Q: What does MACE-MPA-0 (machine-learned potential) give for Hf3TiO8 [Amm2]?
A: The energy of formation is -3.51 eV per atom.

Task: estimate the SevenNet-l3i5 (machine-learned potential) result for Cs$_{2}$HfBr$_{3}$I$_{3}$ [#160].
Answer: energy of formation -1.59 eV per atom

Task: estimate the DFT-PBE result for Zr$_{3}$TeSe$_{3}$S$_{2}$ [#146] (remark: doubtful: it includes the strain energy of another functional's geometry).
Answer: energy of formation -1.34 eV per atom

Task: estimate the DFT-PBE result for WHfSi$_{2}$ [#187].
Answer: energy of formation -0.22 eV per atom

Q: What does DFT-PBEsol give for ordered Zr$_{0.5}$Hf$_{0.5}$O$_{2}$ [#115] (remark: doubtful: it includes the strain energy of another functional's geometry)?
A: The energy of formation is -3.60 eV per atom.

Task: estimate the DFT-PBE result for Sc$_{3}$NiBC$_{3}$ [#8].
Answer: energy of formation -0.48 eV per atom

Q: What does DFT-PBEsol give for PdCoSi$_{2}$ [#31]?
A: The energy of formation is -0.58 eV per atom.

Task: estimate the PET-OMAD-S+D3(BJ) (machine-learned potential) result for Ca$_{3}$P$_{4}$ [#43].
Answer: energy of formation -1.07 eV per atom